formula & case & method & remark & result \\
\hline
clean germanium (001) surface with a 2×1 reconstruction & reaction SiH2Cl2(g) → SiH2Cl* + Cl* (dissociative adsorption; the two halves go to facing atoms of two dimer rows) at whichever two nearby dimer atoms give the lowest path (bare Ge and bare Ge), 2.56 nm² supercell & r²SCAN+rVV10 & - & interatomic distance of the newly created Si-Ge bond in the reaction product 2.38 angstrom; interatomic distance of the newly created Cl-Ge bond in the reaction product 2.22 angstrom \\
Si$_{0.5}$Ge$_{0.5}$(001)-(2×1) with H background coverage around the reaction site, fully strained to Si (−2.0%) & reaction SiH2Cl2(g) → SiH2Cl* + Cl* (dissociative adsorption; SiH2Cl goes to the Ge atom and Cl to the Si atom) at the two atoms of one dimer (bare Si and bare Ge), 2.36 nm² supercell & r²SCAN+rVV10 & one random arrangement of the alloy & interatomic distance of the newly created Si-Ge bond in the reaction product 2.37 angstrom; interatomic distance of the newly created Cl-Si bond in the reaction product 2.08 angstrom \\